{"formula": "Sc3Ni6Ge2", "sg": "Im-3m", "xc": "DFT (r2SCAN)", "root-mean-square Fermi velocity [10⁵ m/s]": 1.76, "plasma frequency along a [eV]": 1.68, "plasma frequency along b [eV]": 1.68, "plasma frequency along c [eV]": 1.68}
{"formula": "La27Pt17Ge", "sg": "P1", "xc": "DFT (r2SCAN)", "volume [Å³ per atom]": 28.1}
{"formula": "Sb₃Te₂S₂(101̄) slab", "sg": "No. 12", "xc": "r2SCAN+rVV10", "surface energy [J/m²]": 0.14}
{"formula": "zinc-blende AlP", "sg": "F-43m", "case": "Ge on P's site", "xc": "the study of a defect (r2SCAN, along one configuration coordinate)", "width of the defect's emission band at half its height, at 300 K [eV]": 0.33, "defect's Huang-Rhys factor": 7.2}
{"formula": "InRh₂", "sg": "No. 62", "xc": "DFT (r2SCAN)", "density [g/cm³]": 11.35, "energy above competing phases [meV/atom]": 98, "cohesive energy [eV/atom]": 4.67, "states at Fermi level [per eV per atom]": 0.93}
{"formula": "In₃CuAs₂Se₂(001) slab", "sg": "No. 115", "xc": "DFT (r2SCAN)", "remark": "on (001), next to Cu and Se", "barrier to splitting gaseous H2 in r2SCAN [eV]": 1.777, "energy of H2's fragments side by side in r2SCAN [eV]": 1.75, "transition-state energy for splitting H2 in r2SCAN [eV]": 1.78}
{"formula": "RuO3", "sg": "P6322", "case": "interstitial Ga", "xc": "DFT (r2SCAN)", "binding energy of one added Ga atom [eV]": 5.85, "volume that one added Ga atom takes up [Å³]": 9.0, "change of the cell's net moment with one Ga atom added [μB]": 0.03}
{"formula": "CoFe₄SiB₂(001) slab", "sg": "No. 140", "xc": "DFT (r2SCAN)", "adsorption energy of O by r2SCAN [eV]": -0.49}